First-principles data

Q: What does LAK give for MoRu4Al3 [P4/mmm]?
A: The electronic density of states near the Fermi level (within about 0.4 eV) is 0.356 states/eV per atom.

Q: What does r²SCAN give for Zr₃Pt₄Si₄ [Immm, #71]?
A: The electronic density of states near the Fermi level (within about 0.4 eV) is 0.302 states/eV per atom, the shear modulus (VRH average) is 97.79 GPa, the isotropic Young's modulus in the Voigt–Reuss–Hill (VRH) scheme is 251.9 GPa, the ν (Hill average) is 0.288, the speed of sound (longitudinal, polycrystalline) is 5.503 km/s and the polycrystalline transverse sound velocity is 3.004 km/s.